Computed values

## zinc-blende CdTe (F-43m), Nb on Cd's site
DD-RSH-CAM results
remark: a charge may not be stable
highest stable charge q: 2 e

## pristine (0001) facet of Co, ordered monolayer of the phosphonic acid C10H6F17O3P (R-PO(OH)2 → RPO3H* + ½ H2, R = 1H,1H,2H,2H-perfluorodecyl), molecular coverage 3.81 nm⁻², 2 per periodic cell
rev-vdW-DF2 results
remark: not checked against measurements
work function Φ of the uncoated substrate: 5.23 eV

## Al3 Ga1 P4 (P4̄3m), cobalt atom occupying a gallium lattice site, alloy with an ordered atomic arrangement
HSE results
remark: this method missed its lab check
minimum stable charge state: -1 e

## Hf(CH₃O)₄···CH₃ pre-reaction complex for gas-phase abstraction leading to Hf(CH₃O)₃(HCHO) + CH₄, 2S+1 = 2
ωB97X-D3(BJ) results
ΔS with respect to the free reactants at 298 K and 1 bar: -112.1 J/(mol K)
length of the additional Hf-C bond between the two reactants: 3.05 Å
MBO(Hf–C) for the additional bond between reactants 1 and 2: 0.18
Hirshfeld fragment charge (first reactant): -0.09 e
sum of atomic spin populations over the first reactant: 0.11

## pristine GaAs(110), surface Ga atom (bonded to 3 As, and to As of the adsorbate; 0.5 Å below the adsorbate-free surface's top heavy atom) beside intact adsorbed AsH3, surface coverage 0.74 nm⁻²
PBEsol ΔSCF on r2SCAN+rVV10 geometries results
remark: its lab check passed, but had no case like this
Ga 2p3/2 binding energy shift relative to the substrate peak: 0.17 eV

## Ruddlesden-Popper Ca5Sn4O13, stress-free, space group Cmc21, the ideal Ruddlesden-Popper cell's axes a ≤ b
DFT-LDA results
remark: not checked against measurements
average polar displacement of Sn along a: 0.013 Å
mean polar off-centring of tin along the b axis: 0.013 Å
mean Sn polar displacement along the c axis: 0.000 Å
point-charge polarization with formal ionic charges: 7.0 μC cm⁻²

## (0001) face of beta-Si₃N₄ carrying 6.0 NH₂ and 6.0 NH groups per square nanometer, etch step (*N)2(*NH)SnF + HF(g) + H2O(g) → (*N)2SnF2···*NH2 + H2O(g) (HF adding across the Sn-N back bond (to *NH), with H2O as the proton's relay; Sn in place of the reacting Si atom), periodic slab with a lateral area of 1.50 nm²
RPBE//r2SCAN+rVV10 results
remark: not checked against measurements
combined adsorption energy E_ads of both molecules in the pre-reaction complex (negative if favourable): -0.66 eV

## monoclinic ZrO₂ (P2₁/c), niobium atom occupying a zirconium lattice site paired with a scandium atom occupying a zirconium lattice site, charge +1, spin 1/2, about C1 symmetry, nucleus: Nb with 7 O at 1.87 to 2.32 Å, part of the defect, 4.27 Å from the atom with the most spin
HSE results
remark: transition-metal guests' couplings missed their lab check; a lower, rearranged state exists
⁹³Nb isotropic hyperfine coupling constant: 0.10 MHz
dipolar ⁹³Nb hyperfine coupling T (A∥ = A_iso + 2T): -0.14 MHz